Computed values

We ran DFT-r2SCAN on the recoil ejection of F from the surface of initially clean W(110) with 3.5 F atoms added per nm² (F knocked outward at 0° to the surface normal, no atom higher, 2 F-W bonds to the substrate, 0.85 nm² supercell at 0 K) and found that its mean length of its F-W bonds to the surface (before the kick) is 2.12 Å, its Bader charge on the kicked F atom before the kick is -0.68 e and its mean Bader charge on the bonded W neighbors before the kick is 0.23 e.